We ran GGA-PBEsol on hexagonal AuCuP2Sr2 (P-6m2, No. 187) and found that its bulk modulus is 73 GPa.

When KHSe (P21/m) (on the lattice of RbHSe) is calculated with PBE0, the bulk modulus is 6 GPa.

We ran MACE-MPA-0 (machine-learned potential) on orthorhombic Al5NdNi2 (Immm, No. 71) and found that its bulk modulus is 98 GPa.

When tetragonal Ag2CaS4Sn (I-42m, No. 121) is calculated with PET-OMAD-S (machine-learned potential), the bulk modulus is 48 GPa.

When rhombohedral Hg2MgSe5Zn2 (R3m, No. 160) (lattice parameters set to CdHg2Zn2Se5 values) is calculated with r²SCAN, the bulk modulus is 50 GPa.

We ran EAM (force field) on orthorhombic Ag7Cu (Fmmm, No. 69) and found that its bulk modulus is 112 GPa.

We ran SevenNet-l3i5 (machine-learned potential) on tetragonal MgPt9Zr2 (P4/mmm, No. 123) and found that its bulk modulus is 204 GPa.

When TaMo (C2/m) is calculated with GGA-PBEsol, the bulk modulus is 245 GPa.

When cubic Fe4HfPd (F-43m, No. 216) is calculated with r²SCAN, the bulk modulus is 163 GPa.

We ran PET-OMat-S (machine-learned potential) on Ti6NiAl (Pm-3) and found that its bulk modulus is 113 GPa.

When Co2Cu2NiAl5 (P-1) is calculated with MACE-MPA-0 (machine-learned potential), the bulk modulus is 161 GPa.

When rhombohedral AgCu2In4 (R-3m, No. 166) is calculated with MACE-MPA-0 (machine-learned potential), the bulk modulus is 52 GPa.